According to EAM (force field), Ni3PtAg2Cu2Al8 (space group Fmm2) has a shear modulus (Hill average) of 35.10 GPa, a Young's modulus (Hill average) of 93.44 GPa, a highest zone-centre vibration of the computed cell of 305.8 cm⁻¹, an energy of mixing from Pt2AgCuAl4 and Ni2AgCuAl4 in the Pmm2 structure of 8.255 meV/atom, a Poisson's ratio (Hill average) of 0.331 and a longitudinal speed of sound in a polycrystal of 4.636 km/s.

According to MACE-MPA-0 (machine-learned potential), intermetallic ScPdIn₂ (space group Cmcm) has a shear modulus (Hill average) of 22.83 GPa, a Young's modulus (Hill average) of 62.86 GPa, a Poisson's ratio (Hill average) of 0.377, a longitudinal speed of sound in a polycrystal of 3.908 km/s, a transverse speed of sound in a polycrystal of 1.739 km/s and an elastic Debye temperature of 211.9 K.

At the PET-OMAD-S (machine-learned potential) level, C2 Ge1 Si8 Sn5 (space group Amm2) shows a shear modulus (Hill average) of 36.88 GPa, a Young's modulus (Hill average) of 95.05 GPa, a highest zone-centre vibration of the computed cell of 697.2 cm⁻¹, a Poisson's ratio (Hill average) of 0.289, a longitudinal speed of sound in a polycrystal of 5.232 km/s and a transverse speed of sound in a polycrystal of 2.852 km/s.

At the PBEsol level, Cs2Sr4BiSbO10 (space group C2/m) shows a shear modulus (Hill average) of 48.02 GPa, a Young's modulus (Hill average) of 122.3 GPa, a highest zone-centre vibration of the computed cell of 675.7 cm⁻¹, a median energy of the optical transitions of 7.940 eV, an energy of mixing from CsSr2BiO5 and CsSr2SbO5 in the Immm structure of 0.274 meV/atom and a Poisson's ratio (Hill average) of 0.273.

At the PBEsol level, Sn4GeTe5 (space group I4) shows a shear modulus (Hill average) of 27.38 GPa, a Young's modulus (Hill average) of 67.92 GPa, an elastic constant C11 of 122.6 GPa, an elastic constant C12 of 19.50 GPa and an elastic constant C13 of -0.39 GPa.

At the PET-MAD-S 1.6 (machine-learned potential) level, LiAg4Cu (space group Amm2) shows a shear modulus (Hill average) of 27.56 GPa, a Young's modulus (Hill average) of 74.23 GPa, a highest zone-centre vibration of the computed cell of 316.9 cm⁻¹, a Poisson's ratio (Hill average) of 0.347, a longitudinal speed of sound in a polycrystal of 3.682 km/s and a transverse speed of sound in a polycrystal of 1.782 km/s.

At the MACE-MPA-0+D3(BJ) (machine-learned potential) level, Sr6TeSe2I6 (space group C2/m) shows a shear modulus (Hill average) of 9.23 GPa, a Young's modulus (Hill average) of 24.28 GPa, a highest zone-centre vibration of the computed cell of 158.2 cm⁻¹, an energy of mixing from Sr2TeI2 and Sr2SeI2 in the R-3m structure of 4.730 meV/atom and a Poisson's ratio (Hill average) of 0.316.

According to PBEsol, Ag2 As6 Si1 Sn3 (space group P1) has a shear modulus (Hill average) of 21.59 GPa, a Young's modulus (Hill average) of 57.73 GPa, a highest zone-centre vibration of the computed cell of 364.3 cm⁻¹, an energy of mixing from AgSn2As3 and AgSi2As3 in the Cc structure of 5.997 meV/atom, a Poisson's ratio (Hill average) of 0.337 and a longitudinal speed of sound in a polycrystal of 3.953 km/s.

At the PET-OMat-S (machine-learned potential) level, Pb6 S1 Te5 (space group P-3m1) shows a shear modulus (Hill average) of 18.98 GPa, a Young's modulus (Hill average) of 48.98 GPa, an elastic constant C11 of 63.00 GPa, an elastic constant C12 of 23.25 GPa, an elastic constant C13 of 31.35 GPa and an elastic constant C33 of 52.29 GPa.

According to PET-OMat-S (machine-learned potential), the lanthanum yttrium antimonide La₃YSb₄ (space group Cmmm) has a shear modulus (Hill average) of 26.57 GPa, a Young's modulus (Hill average) of 67.93 GPa, a Poisson's ratio (Hill average) of 0.278, a longitudinal speed of sound in a polycrystal of 3.767 km/s, a transverse speed of sound in a polycrystal of 2.087 km/s and an elastic Debye temperature of 214.1 K.

At the PET-OMat-S (machine-learned potential) level, Cu4ZnCdPb2Te8 (space group Amm2) shows a shear modulus (Hill average) of 13.52 GPa, a Young's modulus (Hill average) of 36.65 GPa, a highest zone-centre vibration of the computed cell of 175.7 cm⁻¹, an energy of mixing from Cu2CdPbTe4 and Cu2ZnPbTe4 in the I-42m structure of 1.581 meV/atom, a Poisson's ratio (Hill average) of 0.355 and a longitudinal speed of sound in a polycrystal of 3.107 km/s.

At the r2SCAN level, the strontium magnesium oxide SrMg₂O₃ (space group Immm) shows a shear modulus (Hill average) of 77.47 GPa, a Young's modulus (Hill average) of 192.6 GPa, a Poisson's ratio (Hill average) of 0.243, a longitudinal speed of sound in a polycrystal of 7.390 km/s, a transverse speed of sound in a polycrystal of 4.304 km/s and an elastic Debye temperature of 617.6 K.

At the r2SCAN level, Hg1 Mg3 Se2 Te2 (space group Amm2) shows a shear modulus (Hill average) of 14.71 GPa, a Young's modulus (Hill average) of 39.61 GPa, a Poisson's ratio (Hill average) of 0.347, a longitudinal speed of sound in a polycrystal of 3.662 km/s, a transverse speed of sound in a polycrystal of 1.774 km/s and an elastic Debye temperature of 190.0 K.

At the PET-OMAD-S (machine-learned potential) level, intermetallic Sr₂CaAu (space group Pnma) shows a shear modulus (Hill average) of 10.52 GPa, a Young's modulus (Hill average) of 27.15 GPa, a Poisson's ratio (Hill average) of 0.290, a longitudinal speed of sound in a polycrystal of 2.753 km/s, a transverse speed of sound in a polycrystal of 1.497 km/s and an elastic Debye temperature of 149.9 K.

According to PET-MAD-S 1.6 (machine-learned potential), TiMo3Ga2C2 (space group P3m1) has a shear modulus (Hill average) of 79.33 GPa, a Young's modulus (Hill average) of 204.3 GPa, an elastic constant C11 of 243.4 GPa, an elastic constant C12 of 95.47 GPa, an elastic constant C13 of 132.2 GPa and an elastic constant C33 of 238.1 GPa.

According to PET-OMAD-S (machine-learned potential), the niobium vanadium indium carbide NbVInC (space group P-3m1) has a shear modulus (Hill average) of 89.08 GPa, a Young's modulus (Hill average) of 222.5 GPa, an elastic constant C11 of 259.6 GPa, an elastic constant C12 of 80.05 GPa, an elastic constant C13 of 98.55 GPa and an elastic constant C33 of 257.9 GPa.

According to PET-OMAD-S (machine-learned potential), intermetallic Y₃Au₂Zn (space group P4/mmm) has a shear modulus (Hill average) of 33.56 GPa, a Young's modulus (Hill average) of 87.92 GPa, an elastic constant C11 of 113.3 GPa, an elastic constant C12 of 61.70 GPa, an elastic constant C13 of 58.84 GPa and an elastic constant C33 of 108.4 GPa.

According to PBEsol, Ba3Zn2NiO6 (space group C2) has a shear modulus (Hill average) of 30.66 GPa, a Young's modulus (Hill average) of 82.82 GPa, a highest zone-centre vibration of the computed cell of 617.8 cm⁻¹, a largest spin moment on one atom of 1.379 μB, an energy of mixing from BaZnO2 and BaNiO2 in the P3121 structure of 28.22 meV/atom and a Poisson's ratio (Hill average) of 0.351.

According to PET-MAD-S 1.6 (machine-learned potential), Ge1 Mo1 O2 (space group R-3m) has a shear modulus (Hill average) of 60.76 GPa, a Young's modulus (Hill average) of 157.6 GPa, an elastic constant C11 of 225.8 GPa, an elastic constant C12 of 149.8 GPa, an elastic constant C13 of 31.02 GPa and an elastic constant C33 of 289.9 GPa.

According to PET-OMat-S (machine-learned potential), intermetallic Mg₅NiZn₄ (space group P4/mmm) has a shear modulus (Hill average) of 20.88 GPa, a Young's modulus (Hill average) of 55.65 GPa, an elastic constant C11 of 66.61 GPa, an elastic constant C12 of 50.64 GPa, an elastic constant C13 of 51.06 GPa and an elastic constant C33 of 60.62 GPa.

According to PBEsol, tetragonal zircon BiVO₄ has a shear modulus (Hill average) of 37.15 GPa, a Young's modulus (Hill average) of 101.2 GPa, an elastic constant C11 of 202.0 GPa, an elastic constant C12 of 44.92 GPa, an elastic constant C13 of 89.20 GPa and an elastic constant C33 of 284.5 GPa.

According to PET-OMAD-S (machine-learned potential), intermetallic Sr₅Ga₂ (space group C2/c) has a shear modulus (Hill average) of 7.63 GPa, a Young's modulus (Hill average) of 20.13 GPa, a Poisson's ratio (Hill average) of 0.320, a longitudinal speed of sound in a polycrystal of 2.852 km/s, a transverse speed of sound in a polycrystal of 1.468 km/s and an elastic Debye temperature of 144.7 K.

According to PBEsol, N1 Nb1 O2 Sr1 (space group I4cm) has a shear modulus (Hill average) of 89.38 GPa, a Young's modulus (Hill average) of 219.0 GPa, an elastic constant C11 of 280.2 GPa, an elastic constant C12 of 82.93 GPa, an elastic constant C13 of 85.14 GPa and an elastic constant C33 of 164.5 GPa.

At the MACE-MPA-0 (machine-learned potential) level, the hafnium cobalt silicide Hf₃CoSi₃ (space group C2/m) shows a shear modulus (Hill average) of 99.63 GPa, a Young's modulus (Hill average) of 248.0 GPa and a Poisson's ratio (Hill average) of 0.244.